Simulation summary

monoclinic ZrO2 (P2_1/c), pair made of oxygen-site chlorine and a missing oxygen atom (Cl_O–V_O), charge -2, spin 1/2, on the O site with 4 Zr at a mean 2.21 Å and the O site with 3 Zr at a mean 2.09 Å, about C1 symmetry, nucleus: Zr with 6 O at 2.10 to 2.30 Å, with the most spin / PBEsol on HSE06 geometries (remark: hardly checked against measurements for such a metal; much of the isotropic part may be the PAW potential's error; the isotropic part is numerically unsure by about 3 MHz; the orbital term is left out, and may be large; the isotropic part lacks core polarization) / ⁹¹Zr isotropic hyperfine coupling constant 19.1 MHz
HfZrO4 (Pc), hafnium-site titanium (Ti_Hf), polar orthorhombic phase, Hf and Zr in alternate (001) planes, charge -1, spin 1/2, about C1 symmetry, nucleus: Zr with 7 O at 2.05 to 2.25 Å, 3.42 Å from the atom with the most spin / PBEsol on HSE06 geometries (remark: hardly checked against measurements for such a metal; the isotropic part is numerically unsure by about 3 MHz; the isotropic part lacks core polarization) / ⁹¹Zr isotropic hyperfine coupling constant -5.57 MHz